* SnSi$_{5}$N$_{8}$ [No. 6], constrained to the GeSi$_{5}$N$_{8}$ lattice: DFT (r2SCAN) mean nearest-neighbour (NN) spacing 1.726 Å, mean distance d$_{avg}$ of the 4 nearest atoms from the Sn site 1.948 Å
* BiSb3SeTe5 [Cm], -4.5% biaxial strain in the (100) plane, other dimensions held: PBE+D3(BJ) mean nearest-neighbour (NN) spacing 2.955 Å, d$_{min}$(Bi–first shell) 3.003 Å, distance from Bi to its farthest first-shell neighbor 3.089 Å
* V$_{2}$Pt$_{3}$SSe$_{9}$ [No. 156], +0.75% shear, axes [0001] and [1$\bar{1}$00]: PBE+D3(BJ) mean nearest-neighbour (NN) spacing 2.499 Å, d$_{min}$(Pt–first shell) 2.497 Å, distance from Pt to its farthest first-shell neighbor 2.505 Å
* Hf$_{2}$TiTaN$_{4}$ [No. 10], constrained to the Hf$_{2}$TiVN$_{4}$ lattice: DFT-PBE mean nearest-neighbour (NN) spacing 2.179 Å, mean distance d$_{avg}$ of the 6 nearest atoms from the Ta site 2.190 Å
* Hf2PtNiSn2 [R3m], +1.5% biaxial strain in the (0001) plane, other dimensions held: DFT-PBEsol mean nearest-neighbour (NN) spacing 2.654 Å, d$_{min}$(Pt–first shell) 2.725 Å, distance from Pt to its farthest first-shell neighbor 2.752 Å
* sodium tantalate [No. 161]: DFT-PBEsol (remark: doubtful) mean nearest-neighbour (NN) spacing 2.039 Å
* LaPb$_{2}$NbO$_{6}$ [No. 123]: DFT (r2SCAN) mean nearest-neighbour (NN) spacing 2.251 Å, unit-cell parameter a 4.345 Å, unit-cell edge length c 8.590 Å, mean distance d$_{avg}$ of the 6 nearest atoms from the La site 2.251 Å
* CrCS [Pmn21], +1.6% biaxial strain in the (001) plane, other dimensions held: DFT-PBEsol mean nearest-neighbour (NN) spacing 1.807 Å, d$_{min}$(S–first shell) 1.724 Å, distance from S to its farthest first-shell neighbor 1.724 Å